r²SCAN predicts that TiFePd₂ [I4/mmm, tetragonal] (remark: doubtful) has a near-Fermi-level density of states (DOS, window half-width ≈ 0.2 eV) of 0.609 states/eV per atom, an average vF of 4.118 10⁵ m/s, a near-EF spin polarization of -36.38 %, a polycrystalline shear modulus in the Voigt-Reuss-Hill approximation of 78.59 GPa, an E_Hill of 205.1 GPa and an elastic stiffness c11 of 229.1 GPa. HSE06+D3(BJ) gives neptunyl(VI) fluoride (NpO₂F₂) [R3̄m, rhombohedral] a computed electronic band gap of 3.5 eV.